According to LDA, Cd$_3$AlB$_8$ (cadmium aluminum boride) [P6/mmm, no. 191] has a cell volume per atom of 9.9 Å³/atom.
At the HSE12s level, MgScInAl intermetallic [Pmmm, no. 47] shows a cell volume per atom of 20.3 Å³/atom.